{"compound": "Ni6SbSn", "space_group": "No. 164", "system": "(2,2) superlattice", "method": "DFT (PBEsol)", "D(E) averaged from about 0.4 eV below to about 0.4 eV above E_F [states/eV per atom]": 0.776}
{"compound": "Al2Co2Ti", "space_group": "No. 160", "method": "DFT (r2SCAN)", "D(E) averaged from about 0.4 eV below to about 0.4 eV above E_F [states/eV per atom]": 0.826, "spin polarization ratio near the Fermi energy [%]": -26.71, "maximum local spin moment [Bohr magnetons]": 1.070}
{"compound": "hexagonal Ni3Sn", "method": "SCAN", "D(E) averaged from about 0.4 eV below to about 0.4 eV above E_F [states/eV per atom]": 0.811}
{"compound": "TiMnCo4Sn2", "space_group": "P4/mmm", "system": "1 + 1 superlattice", "method": "DFT (r2SCAN)", "D(E) averaged from about 0.4 eV below to about 0.4 eV above E_F [states/eV per atom]": 0.375, "spin polarization ratio near the Fermi energy [%]": 51.02, "G_H [GPa]": 91.51, "polycrystalline Young's modulus (Hill) [GPa]": 233.2, "maximum local spin moment [Bohr magnetons]": 3.606, "VRH Poisson's ratio": 0.274}
{"compound": "InSnCu2", "space_group": "P-6m2", "system": "1 + 1 superlattice", "method": "DFT (r2SCAN)", "D(E) averaged from about 0.4 eV below to about 0.4 eV above E_F [states/eV per atom]": 0.327}
{"compound": "Zr3SiC", "space_group": "Cmcm", "method": "r2SCAN-L", "D(E) averaged from about 0.4 eV below to about 0.4 eV above E_F [states/eV per atom]": 0.616}
{"compound": "TaWAs2", "space_group": "P21/c", "system": "2 + 2 superlattice", "method": "hybrid DFT (HSE06)", "D(E) averaged from about 0.4 eV below to about 0.4 eV above E_F [states/eV per atom]": 0.304}
{"compound": "AlFeLa2O6", "space_group": "No. 225", "system": "(1,1) superlattice", "method": "PBEsol+SOC", "remark": "doubtful: the run may have ended in a false, metastable or unconverged electronic or spin state", "D(E) averaged from about 0.4 eV below to about 0.4 eV above E_F [states/eV per atom]": 0.511, "maximum local spin moment [Bohr magnetons]": 2.891, "maximum absolute local orbital moment [Bohr magnetons]": 0.097}
{"compound": "Nb2Ti2MoWCo2", "space_group": "Pma2", "system": "2 + 2 superlattice", "method": "DFT (PBEsol)", "D(E) averaged from about 0.4 eV below to about 0.4 eV above E_F [states/eV per atom]": 0.915}
{"compound": "Co3Rh3V2", "space_group": "No. 166", "system": "(1,1) superlattice", "method": "DFT (PBEsol)", "D(E) averaged from about 0.4 eV below to about 0.4 eV above E_F [states/eV per atom]": 0.921}
{"compound": "Hf2Zr2FeCoNi2", "space_group": "Amm2", "system": "2 + 2 superlattice", "method": "hybrid DFT (HSE06)", "D(E) averaged from about 0.4 eV below to about 0.4 eV above E_F [states/eV per atom]": 0.593}
{"compound": "BaSi2", "space_group": "P6/mmm", "method": "AM05", "D(E) averaged from about 0.4 eV below to about 0.4 eV above E_F [states/eV per atom]": 0.538}
{"compound": "CHf6N", "space_group": "No. 149", "method": "r2SCAN+rVV10", "D(E) averaged from about 0.4 eV below to about 0.4 eV above E_F [states/eV per atom]": 0.598}
{"compound": "3R-NbS2", "method": "r2SCAN+rVV10", "D(E) averaged from about 0.4 eV below to about 0.4 eV above E_F [states/eV per atom]": 0.694}
{"compound": "HfTiFe8Zn2", "space_group": "P-4m2", "system": "1 + 1 superlattice", "method": "DFT (r2SCAN)", "remark": "doubtful", "D(E) averaged from about 0.4 eV below to about 0.4 eV above E_F [states/eV per atom]": 0.717, "spin polarization ratio near the Fermi energy [%]": -31.60}
{"compound": "CoCrIr", "space_group": "No. 11", "method": "DFT (PBEsol)", "D(E) averaged from about 0.4 eV below to about 0.4 eV above E_F [states/eV per atom]": 1.018}
{"compound": "Ba4GeP", "space_group": "No. 123", "method": "WC", "D(E) averaged from about 0.4 eV below to about 0.4 eV above E_F [states/eV per atom]": 0.640}
{"compound": "TaTi", "space_group": "No. 47", "system": "(1,1) superlattice", "method": "WC", "D(E) averaged from about 0.4 eV below to about 0.4 eV above E_F [states/eV per atom]": 1.303}
{"compound": "AgCd2Li2", "space_group": "No. 83", "system": "(1,1) superlattice", "method": "MS-PBEl", "D(E) averaged from about 0.4 eV below to about 0.4 eV above E_F [states/eV per atom]": 0.305}
{"compound": "CuPdSe2Te2", "space_group": "No. 3", "system": "(2,2) superlattice", "method": "TASK", "D(E) averaged from about 0.4 eV below to about 0.4 eV above E_F [states/eV per atom]": 0.469}
{"compound": "Cu4MoNbTi6", "space_group": "No. 47", "system": "(1,1) superlattice", "method": "DFT (r2SCAN)", "D(E) averaged from about 0.4 eV below to about 0.4 eV above E_F [states/eV per atom]": 1.161}
{"compound": "Co4FeGa2Zn", "space_group": "No. 123", "method": "HISS", "D(E) averaged from about 0.4 eV below to about 0.4 eV above E_F [states/eV per atom]": 0.338, "spin polarization ratio near the Fermi energy [%]": -39.55, "maximum local spin moment [Bohr magnetons]": 3.113}
{"compound": "BiHgSr", "space_group": "No. 186", "method": "hybrid DFT (HSE06)", "remark": "doubtful", "D(E) averaged from about 0.4 eV below to about 0.4 eV above E_F [states/eV per atom]": 0.363, "elastic stiffness constant C11 [GPa]": 48.57, "elastic stiffness constant C12 [GPa]": 69.78, "elastic stiffness constant C13 [GPa]": 12.18, "elastic stiffness constant C33 [GPa]": 37.40, "elastic stiffness constant C44 [GPa]": 15.99}
{"compound": "RhV", "space_group": "No. 123", "method": "PBEsol+SOC", "D(E) averaged from about 0.4 eV below to about 0.4 eV above E_F [states/eV per atom]": 1.090}